r2SCAN predicts that a Zn atom (with a share of the trapped electrons; neighbours O at 1.94, 2.02 and 2.11 Å; nearest metal Ga at 2.58 Å; 1.56 Å from the defect) at an O vacancy holding one H (charge -1; as H on metal; the missing O was bonded to 1 In and 2 Ga; nearest metals Ga at 1.5 Å, Zn at 1.6 Å, Zn at 2.3 Å, Ga at 2.5 Å and Ga at 3.0 Å) in amorphous InGaZnO4 (remark: a learned potential made the glass; metals trap two of the electrons, and in HSE06 such forms are almost never as stable as charge +1) has a change in atomic-sphere s occupancy Δns (same atom, with the defect minus without) of 0.08. r2SCAN predicts that an In atom (with a share of the trapped electrons; neighbours O at 2.13, 2.16, 2.22 and 2.28 Å; nearest metal In at 2.94 Å; 2.8 Å from the defect) at interstitial H (charge -1; as a hydroxyl; nearest metals Zn at 2.3 Å, In at 2.5 Å, In at 2.8 Å, Zn at 2.8 Å and Ga at 3.1 Å) in amorphous mixed oxide of indium, gallium and zinc in the atomic proportions 1:1:2 (remark: a learned potential made the glass; it may ionize in a larger cell; metals trap two of the electrons, and in HSE06 such forms are almost never as stable as charge +1; includes a lasting rearrangement of the glass) has a change in atomic-sphere s occupancy Δns (same atom, with the defect minus without) of 0.12. r2SCAN gives a Ga atom (with a share of the trapped electrons; neighbours O at 1.81 and 1.87 Å; nearest metal In at 2.80 Å; 2.3 Å from the defect) at an O vacancy holding one H (charge -1; as H on metal; the missing O was bonded to 1 In, 1 Ga and 2 Zn; nearest metals Zn at 2.0 Å, In at 2.1 Å, Zn at 2.3 Å, Ga at 2.4 Å and Zn at 2.9 Å) in amorphous mixed oxide of indium, gallium and zinc in the atomic proportions 5:1:6 (remark: a learned potential made the glass; it may ionize in a larger cell; metals trap two of the electrons, and in HSE06 such forms are almost never as stable as charge +1) a change in atomic-sphere s occupancy Δns (same atom, with the defect minus without) of 0.23. r2SCAN predicts that a Zn atom (with a share of the trapped electrons; neighbours O at 2.03, 2.10 and 2.18 Å; nearest metal Ga at 2.50 Å; 4.5 Å from the defect) at interstitial H (charge -1; as a hydroxyl; nearest metals Zn at 2.5 Å, In at 2.7 Å, In at 2.8 Å, Ga at 2.9 Å and Zn at 2.9 Å) in amorphous mixed oxide of indium, gallium and zinc in the atomic proportions 2:2:1 (remark: a learned potential made the glass; it may ionize in a larger cell; metals trap two of the electrons, and in HSE06 such forms are almost never as stable as charge +1; includes a lasting rearrangement of the glass) has a change in atomic-sphere s occupancy Δns (same atom, with the defect minus without) of 0.05. r2SCAN gives a Ga atom (with a share of the trapped electrons; neighbours O at 1.92, 1.93, 2.00 and 2.15 Å; nearest metal Ga at 2.44 Å; 1.85 Å from the defect) at an O vacancy (charge 0; the missing O was bonded to 3 Ga; nearest metals Ga at 1.5 Å, Ga at 1.8 Å, Ga at 2.1 Å, Ga at 3.2 Å and Ga at 3.5 Å) in amorphous In-Ga-O with In:Ga = 1:5 (remark: a learned potential made the glass) a change in atomic-sphere s occupancy Δns (same atom, with the defect minus without) of 0.11. r2SCAN predicts that an In atom (with a share of the trapped electrons; neighbours O at 2.10, 2.16, 2.23 and 2.34 Å; nearest metal In at 2.74 Å; 4.59 Å from the defect) at interstitial H (charge -1; as a hydroxyl; nearest metals Ga at 2.5 Å, In at 2.6 Å, In at 2.7 Å, Ga at 2.8 Å and In at 3.1 Å) in amorphous In-Ga-Zn oxide (In:Ga:Zn = 4:1:1) (remark: a learned potential made the glass; metals trap two of the electrons, and in HSE06 such forms are almost never as stable as charge +1; includes a lasting rearrangement of the glass) has a change in atomic-sphere s occupancy Δns (same atom, with the defect minus without) of 0.12. r2SCAN gives a Ga atom (with a share of the trapped electrons; neighbours O at 1.89, 1.93 and 1.96 Å; nearest metal In at 2.77 Å; 1.69 Å from the defect) at an O vacancy holding one H (charge -1; as H on metal; the missing O was bonded to 3 In and 1 Ga; nearest metals Ga at 1.7 Å, In at 1.8 Å, In at 2.5 Å, Ga at 3.6 Å and Ga at 3.7 Å) in amorphous In-Ga-O with In:Ga = 1:1 (remark: a learned potential made the glass; metals trap two of the electrons, and in HSE06 such forms are almost never as stable as charge +1) a change in atomic-sphere s occupancy Δns (same atom, with the defect minus without) of 0.13. r2SCAN predicts that a Ga atom (with a share of the trapped electrons; neighbours O at 1.92, 1.94 and 1.96 Å; nearest metal In at 2.74 Å; 1.7 Å from the defect) at an O vacancy holding one H (charge -1; as H on metal; the missing O was bonded to 1 In and 2 Ga; nearest metals Ga at 1.7 Å, In at 1.8 Å, Ga at 2.3 Å, Ga at 3.2 Å and Ga at 3.3 Å) in amorphous In-Ga-Zn oxide (In:Ga:Zn = 1:4:1) (remark: a learned potential made the glass; metals trap two of the electrons, and in HSE06 such forms are almost never as stable as charge +1) has a change in atomic-sphere s occupancy Δns (same atom, with the defect minus without) of 0.15. r2SCAN gives an In atom (with a share of the trapped electrons; neighbours O at 2.18, 2.18, 2.25, 2.38 and 2.52 Å; nearest metal Zn at 3.23 Å; 5.09 Å from the defect) at interstitial H (charge -1; as a hydroxyl; nearest metals Ga at 2.5 Å, In at 2.8 Å, Zn at 2.8 Å, Zn at 3.2 Å and Ga at 3.3 Å) in amorphous mixed oxide of indium, gallium and zinc in the atomic proportions 3:1:2 (remark: a learned potential made the glass; it may ionize in a larger cell; metals trap two of the electrons, and in HSE06 such forms are almost never as stable as charge +1) a change in atomic-sphere s occupancy Δns (same atom, with the defect minus without) of 0.14. r2SCAN gives an In atom (with a share of the trapped electrons; neighbours O at 2.07, 2.18, 2.22, 2.31 and 2.48 Å; nearest metal In at 2.87 Å; 4.16 Å from the defect) at interstitial H (charge -1; as a hydroxyl; nearest metals Zn at 2.5 Å, Ga at 2.5 Å, In at 2.7 Å, In at 2.8 Å and Ga at 3.0 Å) in amorphous mixed oxide of indium, gallium and zinc in the atomic proportions 3:2:1 (remark: a learned potential made the glass; metals trap two of the electrons, and in HSE06 such forms are almost never as stable as charge +1) a change in atomic-sphere s occupancy Δns (same atom, with the defect minus without) of 0.06. r2SCAN predicts that an In atom (with a share of the trapped electrons; neighbours O at 2.09, 2.10, 2.17, 2.21 and 2.63 Å; nearest metal In at 2.96 Å; 2.31 Å from the defect) at an O vacancy holding one H (charge -1; as H on metal; the missing O was bonded to 4 In; nearest metals In at 1.9 Å, In at 2.2 Å, In at 2.3 Å, In at 2.7 Å and Zn at 2.9 Å) in amorphous In-Zn-O with In:Zn = 1:2 (remark: a learned potential made the glass; it may ionize in a larger cell; metals trap two of the electrons, and in HSE06 such forms are almost never as stable as charge +1) has a change in atomic-sphere s occupancy Δns (same atom, with the defect minus without) of 0.06. r2SCAN gives a Ga atom (with a share of the trapped electrons; neighbours O at 1.88, 1.91 and 1.95 Å; nearest metal Ga at 2.51 Å; 3.58 Å from the defect) at interstitial H (charge -1; as a hydroxyl; nearest metals Ga at 2.4 Å, Ga at 2.6 Å, Ga at 2.7 Å, Ga at 2.8 Å and Ga at 2.9 Å) in Ga2O3 in the amorphous phase (remark: a learned potential made the glass; metals trap two of the electrons, and in HSE06 such forms are almost never as stable as charge +1; includes a lasting rearrangement of the glass) a change in atomic-sphere s occupancy Δns (same atom, with the defect minus without) of 0.17. r2SCAN predicts that a Zn atom (with a share of the trapped electrons; neighbours O at 2.04, 2.11, 2.29 and 2.44 Å; nearest metal Ga at 2.44 Å; 5.19 Å from the defect) at an O vacancy holding one H (charge -1; as H on metal; the missing O was bonded to 2 Ga and 1 Zn; nearest metals Ga at 1.8 Å, Zn at 1.9 Å, Ga at 2.7 Å, Ga at 3.1 Å and Ga at 3.4 Å) in amorphous mixed oxide of indium, gallium and zinc in the atomic proportions 1:1:4 (remark: a learned potential made the glass; it may ionize in a larger cell; metals trap two of the electrons, and in HSE06 such forms are almost never as stable as charge +1) has a change in atomic-sphere s occupancy Δns (same atom, with the defect minus without) of 0.12. r2SCAN predicts that an In atom (with a share of the trapped electrons; neighbours O at 2.09, 2.12, 2.19 and 2.53 Å; nearest metal In at 2.93 Å; 4.32 Å from the defect) at interstitial H (charge -1; as a hydroxyl; nearest metals Ga at 2.5 Å, Ga at 2.6 Å, In at 2.7 Å, In at 2.7 Å and In at 2.8 Å) in amorphous mixed oxide of indium, gallium and zinc in the atomic proportions 2:1:1 (remark: a learned potential made the glass; metals trap two of the electrons, and in HSE06 such forms are almost never as stable as charge +1; includes a lasting rearrangement of the glass) has a change in atomic-sphere s occupancy Δns (same atom, with the defect minus without) of 0.07. r2SCAN predicts that a Ga atom (with a share of the trapped electrons; neighbours O at 1.82, 1.87 and 1.99 Å; nearest metal Zn at 2.62 Å; 1.5 Å from the defect) at an O vacancy holding one H (charge -1; as H on metal; the missing O was bonded to 1 Ga and 3 Zn; nearest metals Ga at 1.5 Å, Zn at 1.7 Å, Zn at 1.8 Å, Zn at 2.0 Å and Ga at 3.3 Å) in amorphous Ga-Zn oxide (Ga:Zn = 1:1) (remark: a learned potential made the glass; metals trap two of the electrons, and in HSE06 such forms are almost never as stable as charge +1) has a change in atomic-sphere s occupancy Δns (same atom, with the defect minus without) of 0.09. r2SCAN gives an In atom (with a share of the trapped electrons; neighbours O at 2.16, 2.16 and 2.18 Å; nearest metal Zn at 2.70 Å; 1.69 Å from the defect) at an O vacancy (charge 0; the missing O was bonded to 2 In and 2 Zn; nearest metals In at 1.7 Å, Zn at 2.2 Å, In at 2.4 Å, Zn at 2.6 Å and Zn at 3.3 Å) in amorphous In-Zn oxide (In:Zn = 2:1) (remark: a learned potential made the glass) a change in atomic-sphere s occupancy Δns (same atom, with the defect minus without) of 0.21.